{"compound": "ZnCu₆Ni", "space_group": "P4/mmm", "method": "r2SCAN meta-GGA", "E_form [eV/atom]": -0.03}
{"compound": "CaSr₄Ba₇", "space_group": "P3̄m1", "method": "r2SCAN meta-GGA", "E_form [eV/atom]": 0.02}
{"compound": "Bi₄S₃OTe₂", "space_group": "C222", "method": "r2SCAN meta-GGA", "E_form [eV/atom]": -0.29}
{"compound": "La₈As₄SbP₃", "space_group": "I4/mmm", "method": "PET-MAD-S 1.6 (machine-learned potential)", "E_form [eV/atom]": -1.77}
{"compound": "Zn₈Cu", "space_group": "I4/mmm", "method": "PET-MAD-S 1.6 (machine-learned potential)", "E_form [eV/atom]": -0.02}
{"compound": "Ta₄C₂SbAs", "space_group": "P6̄m2", "method": "HSE06 hybrid DFT", "remark": "doubtful: it includes the strain energy of another functional's geometry", "E_form [eV/atom]": -0.58}
{"compound": "Sc₄Pb₃O₉", "space_group": "R3̄m", "method": "HSE06 hybrid DFT", "E_form [eV/atom]": -2.63}
{"compound": "Ni₃CoFe₆", "space_group": "P4mm", "method": "SevenNet-l3i5 (machine-learned potential)", "E_form [eV/atom]": -0.06}